An In atom (bonded to 6 O; 2.69 Å from the defect) at interstitial H (charge +1; as a hydroxyl; nearest metals Zn at 2.4 Å, Zn at 2.4 Å, Zn at 2.4 Å, Ga at 2.4 Å and In at 2.7 Å) in amorphous InGaZnO4 of low density (5.53 g/cm³) was studied in r²SCAN (remark: not checked against measurements; a learned potential made the glass; without the cell's charged background, about 0.2 eV higher per unit of positive charge; with the core hole its sign may differ), where its ΔEB(In 1s, initial state) with respect to the pristine-film In average equals 0.42 eV and its In 1s binding energy shift without final-state effects, relative to the same atom in the absence of the defect equals 0.09 eV. The reaction OH* + triazole → C2H2N3* + H2O (triazole = 1,2,4-triazole) on methylated amorphous SiO2 with 2.8 Si-CH3/nm² and 1.4 OH/nm² (model of SiOCH) (at a gas pressure of 10 Pa, in a 1.45 nm² simulation cell) was studied in transition-state theory on ωB97M-V//r2SCAN+rVV10 (remark: r2SCAN+rVV10 missed its lab check on sticking probabilities; one patch of a glass that a learned potential made; the slab may have a lower form), where its log10(r_net / s⁻¹) per site at 150 °C, competing reactions neglected equals -7.0, its log10(r_net / s⁻¹) per site at 250 °C, competing reactions neglected equals -5.9, its log10(r_net / s⁻¹) per site at 350 °C, competing reactions neglected equals -5.1 and its log10(r_net / s⁻¹) per site at 450 °C, competing reactions neglected equals -4.5.